antipolar orthorhombic (Pbca) ZrO2 with Gd on 6.25% of the cation sites and compensating vacancies on 1.56% of the O sites, clamped to the polar phase's (111) plane at -3% biaxial strain, in its own lowest orientation, one quasi-random Zr30Gd2O63 cell by r2SCAN+rVV10 → average effective coordination number of Gd 6.8, mean Gd bond length 2.288 Å, average effective coordination number of Zr 6.7, mean Zr bond length 2.126 Å, average effective coordination number of O 3.4, mean O bond length 2.130 Å